Computed values

alpha-quartz GeO2 [P3121], aluminum-for-germanium substitution (AlGe), charge +1, spin 1, about C2 symmetry, nucleus: Ge with 4 O at 1.72 to 1.75 Å, 3.76 Å from the atom with the most spin, mean of 2 alike / DD-PBE0 on HSE06 geometries (remark: the isotropic part lacks core polarization) / isotropic ⁷³Ge hyperfine constant 0.68 MHz / uniaxial part (A∥ − A_iso)/2 of the Ge-73 hyperfine tensor -0.06 MHz
InP (indium phosphide), magnesium-vacancy pair (MgIn–VP), lowest-energy configuration for each charge state / DD-r²SCAN / transition level ε(2+/0) measured from the VBM 0.41 eV / dε(+2/0)/dP, referenced to the VBM -107 meV/GPa / pressure dependence of the (+2/0) level depth below EC, d(EC − ET)/dP 194 meV/GPa
Si(100)-(2×1) slab fully Cl-capped at the dimers, one Cl per dimer atom, etch step (*O)2(*SiCl)SiCl + Cl(g) → (*O)2SiCl2 + *SiCl• (Cl• breaking the Si-Si dimer bond; O inserted in two of its back bonds), 1.18 nm² supercell / rev-vdW-DF2//r²SCAN+rVV10 (remark: r2SCAN+rVV10 missed its lab check on barriers; a lower path may exist; its electronic state is in doubt; semilocal DFT tends to lower or remove radicals' barriers) / energy barrier for the back reaction 1.88 eV
diamond(100)-(2×1) surface whose dimer atoms each carry one H, etch step (*C)2(*CH)CH + O(g) → (*C)2(*CH)C• + OH(g) (O• taking H), 1.01 nm² supercell / r²SCAN+rVV10 (remark: this method missed its lab check on barriers; a spin crossing wasn't calculated; no saddle was found; semilocal DFT tends to lower or remove radicals' barriers) / activation barrier relative to the initial state 0.00 eV
surface-hydroxylated (0001) α-Al2O3 (areal density of bridging OH = 15.3 nm⁻²), intact adsorbed HexSH, adsorption density 0.73 nm⁻² / r²SCAN on r²SCAN+rVV10 geometries / adsorbate-induced vacuum level shift relative to the adsorbate-free surface 0.12 eV
ZrC (zirconium carbide) [Fm-3m], vacancy-mediated migration of silicon, replacing carbon, with a carbon-site vacancy as its partner / optB86b-vdW on r²SCAN geometries (remark: the same calculation in r2SCAN missed its lab check) / diffusion activation energy at constant vacancy concentration 2.54 eV
amorphous In-Ga-Zn oxide (In:Ga:Zn = 2:1:1), mean spectrum of 8 random O atoms, defect-free, quenched sample 5, 1 eV broadening, energy scale calibrated to ZnO's measured peak / r²SCAN with a full core hole (remark: such values missed their lab check; a learned potential made the glass) / oxygen K-edge XAS onset (0.25 Mb cross-section threshold) 531.94 eV / center of mass of the O K-edge XAS spectrum between 528 and 548 eV 538.33 eV / energy of the absorption maximum in the single-peaked O K-edge spectrum 534.0 eV
polar orthorhombic HfO2 [Pca21], titanium-for-hafnium substitution (TiHf), charge +2, spin 1, about C1 symmetry, nucleus: O with 2 Hf at 2.17 to 2.28 Å, 1 Ti at 2.25 Å and 1 O at 2.49 Å, with the most spin / HSE06 (remark: a lower, rearranged state exists; the electron may be partly the host's own) / ¹⁷O principal hyperfine coupling constant (smallest in magnitude) 38.0 MHz / intermediate-magnitude principal value of the ¹⁷O hyperfine tensor 39.9 MHz / principal component of A(¹⁷O) with the largest absolute value -150 MHz / core spin-polarisation contribution to A_iso(¹⁷O) 54.4 MHz
gaseous CHCl2I, name: dichloroiodomethane / binary-encounter-Bethe (BEB) theory on G0W0 levels//ωB97X-D3(BJ) (remark: this method missed its lab check) / maximum total electron-impact ionization cross section 14.4 Å²
α-quartz O2Si [P3221], bismuth-for-silicon substitution (BiSi), charge 0, spin 1/2, about C1 symmetry, nucleus: Bi with 4 O at 2.02 to 2.11 Å, part of the defect, 2.11 Å from the atom with the most spin / r²SCAN on HSE06 geometries (remark: the isotropic part lacks core polarization) / A_iso(²⁰⁹Bi) 21766 MHz / anisotropic ²⁰⁹Bi hyperfine constant b (A∥ = a + 2b) -57.3 MHz
WZ Zn0.67Mg0.33O(0001) between Ti-terminated TiB2(0001) plates with no voltage across them, 8 cation planes thick, ordered alloy with zigzag chains of the rarer cation, AlB2-type TiB2 strained to fit the film, single domain, at the interface that the polarization points toward / r²SCAN+rVV10 (remark: not checked against measurements; the electrode is strained by up to 7.3%; an interface reacted; the film reconstructed here) / Zn(film)–Ti(electrode) contacts per unit interface area 14.7 per nm² / shortest Zn(film)–Ti(electrode) distance 3.04 Å / mean contact distance between the film's zinc and the electrode's titanium atoms 3.13 Å
amorphous In-Ga-Zn oxide (In:Ga:Zn = 2:1:2), O atom (bonded to 1 In, 1 Ga and 2 Zn; 2.72 Å from the defect) at an O vacancy holding one H (charge -1; as H on metal; the missing O was bonded to 2 In and 1 Ga; nearest metals Ga at 1.6 Å, In at 1.6 Å, In at 2.8 Å, Ga at 3.2 Å and Zn at 3.5 Å) / r2SCAN (remark: such values missed their lab check; a learned potential made the glass; it may ionize in a larger cell; metals trap two of the electrons, and in HSE06 such forms are almost never as stable as charge +1) / oxygen-17 quadrupolar coupling C_Q -1.83 MHz / EFG asymmetry parameter η 0.78
rutile SnO2(110) bearing terminal and bridging OH at 4.7 and 4.7 nm⁻² respectively, Ga atom (in C4H10Ga; bonded to 2 C, and to 2 O of the surface) of the adsorbed product of the step O-H* + GaEt3 → O-GaEt2* + C2H6, adsorption density 0.78 nm⁻² / r²SCAN+rVV10 (remark: the product may have lower forms) / bond length d(Ga-C) 1.97 Å / closest Ga–O contact distance to the surface 1.95 Å / d_max(Ga–O_surf) 2.02 Å / z coordinate relative to the highest non-hydrogen atom of the slab without adsorbate 1.0 Å
polar orthorhombic (Pca21) HfO2 with In on 6.25% of the cation sites and compensating vacancies on 1.56% of the O sites, (111) film at 0% biaxial strain, one quasi-random Hf30In2O63 cell / r²SCAN+rVV10 / average QTAIM atomic charge of In 2.00 e
an isolated pair of neutral Hf and Tl atoms, lowest electronic state found, spin-unrestricted / scalar-relativistic r²SCAN / number of spin-up minus spin-down electrons with the atoms 0.45 Å apart 1 / number of spin-up minus spin-down electrons with the atoms 0.5 Å apart 3 / number of spin-up minus spin-down electrons with the atoms 0.6 Å apart 3 / number of spin-up minus spin-down electrons with the atoms 0.7 Å apart 3 / number of spin-up minus spin-down electrons with the atoms 0.8 Å apart 3 / number of spin-up minus spin-down electrons with the atoms 0.9 Å apart 3
hydroxylated monoclinic ZrO2 (-111) facet with 4.5 μ-OH groups per nm², Si atom (bonded to 2 H and 2 Cl, and to 2 O of the surface) of intact adsorbed SiH2Cl2, adsorption density 0.75 nm⁻² / r²SCAN+rVV10 (remark: at best metastable, as a reacted form is lower; a bond of the surface opens) / z coordinate relative to the highest non-hydrogen atom of the slab without adsorbate 0.8 Å
gas-phase protolysis Rh(cod)Cp + HBr → Rh(cod)Br + CpH, cod: 1,5-cyclooctadiene / ωB97X-D3(BJ) / Rh–C bond distance (reacting bond, first reactant) 2.22 Å / Mayer bond order of the reacting Rh-C bond in the first reactant 1.81 / Hirshfeld charge q_Rh in reactant 1 0.35 e / reacting H-Br bond distance in reactant 2 1.42 Å / MBO of the reacting H–Br bond in reactant 2 0.99
4H-SiC [P63mc], Cl on C's site next to a vacancy of Si, on the hexagonal site of C and the quasi-cubic site of Si, net spin 1 μB at charge 0 and 0 μB at charge -1 / HSE06 (remark: such values missed their lab check) / Franck–Condon energy EFC in final charge state 0, from the ground-state geometry of initial charge state -1 0.35 eV / Huang–Rhys factor on the q = 0 potential energy surface, starting from the q = -1 structure 5.1 / accepting-mode phonon energy ħΩ for charge state 0, along the 0/-1 configuration coordinate 60 meV / Franck–Condon energy EFC in final charge state -1, from the ground-state geometry of initial charge state 0 0.40 eV / Huang–Rhys factor on the q = -1 potential energy surface, starting from the q = 0 structure 5.5 / accepting-mode phonon energy ħΩ for charge state -1, along the 0/-1 configuration coordinate 65 meV
gallium zinc oxide (amorphous, 2 Ga per 1 Zn), O atom (neighbours Ga at 1.79 Å (which has 4 O), Ga at 1.82 Å (4 O), Zn at 2.10 Å (5 O); 3.01 Å from the defect) at an O vacancy (charge +2; the missing O was bonded to 3 Ga; nearest metals Ga at 2.0 Å, Ga at 2.5 Å, Ga at 3.1 Å, Ga at 3.5 Å and Ga at 3.5 Å), 1 eV broadening, energies calibrated against the measured ZnO peak / r²SCAN with half a core hole (remark: not checked against measurements; a learned potential made the glass) / O K-edge absorption intensity at the top of peak 1 of 3 (as a cross section) 1.04 Mb / X-ray absorption cross-section σ at the 2nd of 3 O K-edge peaks 1.20 Mb / O K-edge absorption cross section at the 3rd of 3 peaks 0.41 Mb
indium zinc oxide (amorphous, 2 In per 1 Zn), O atom (bonded to 2 In and 2 Zn; 2.60 Å from the defect) at interstitial H (charge -1; as a hydroxyl; nearest metals Zn at 2.5 Å, Zn at 2.7 Å, In at 2.7 Å, In at 3.0 Å and In at 3.0 Å) / r2SCAN (remark: not checked against measurements; a learned potential made the glass; the structure isn't a minimum in HSE06; it may ionize in a larger cell; metals trap two of the electrons, and in HSE06 such forms are almost never as stable as charge +1; includes a lasting rearrangement of the glass; without the cell's charged background, about 0.2 eV higher per unit of positive charge; with the core hole its sign may differ) / O 1s BE shift (initial state only) vs. mean O BE of the defect-free film -0.02 eV / initial-state ΔBE(O 1s) vs. the same atom without the defect 0.17 eV
gallium zinc oxide (amorphous, 1 Ga per 5 Zn), Ga atom (neighbours O at 1.80, 1.85, 1.88 and 1.90 Å; nearest metal Zn at 3.07 Å; 2.41 Å from the defect) at interstitial H (charge +1; as a hydroxyl; nearest metals Ga at 2.4 Å, Zn at 2.4 Å, Zn at 2.5 Å, Ga at 2.6 Å and Zn at 2.7 Å) / HSE06 on r²SCAN geometries (remark: such values missed their lab check; a learned potential made the glass) / C_Q(⁷¹Ga) -14.7 MHz / EFG asymmetry parameter η 0.87
gaseous Mn(C2Me2)(CO), name: (2-butyne)(carbonyl)manganese / ωB97M-V//ωB97X-D3(BJ) (remark: not checked against measurements; spin-contaminated) / IE_ad 5.60 eV
H diffusion along the coincidence interface of Mo(001) with TiN(001), coincidence-site match of 8:9 surface cells, θ = 45°, TiN strain -0.7%, -0.7% / r2SCAN (remark: this method missed its lab check; an idealized interface) / diffusion activation energy along [010], including any defect formation 0.50 eV / diffusion activation energy along [-100], including any defect formation 0.50 eV / activation energy in the easiest direction minus the bulk value 0.33 eV / activation energy of the triple product sδD_gb minus that of bulk diffusion (easiest direction) -0.41 eV
a bilayer of α-In2Se3-type In2Te3 (fourfold side down) in AbBcA AcCbA stacking, sites lettered from the bottom, anions in capitals / HSE06-D3(BJ) on r²SCAN+rVV10 geometries (remark: not checked against measurements; a layer's own planes slip at some shifts, so it may keep its form only by symmetry) / ΔV (top vacuum − bottom vacuum) -1998.8 mV